First-principles data

When a NiRu2(001) slab (space group Cmcm) (film 6.3 angstroms in thickness) is calculated with r2SCAN, the electron work function is 5.13 eV. We ran PBEsol on a Ge2LaNiRu(100) slab (space group I-4m2) (film 6.1 angstroms in thickness) and found that its electron work function is 3.72 eV. We ran PBEsol on a monoclinic DyNbO4(010) slab (film 5.5 angstroms in thickness) and found that its electron work function is 5.89 eV. When a CoHfSi2(100) slab (space group Cmcm) (film 9.3 angstroms in thickness) is calculated with PBEsol, the electron work function is 4.57 eV.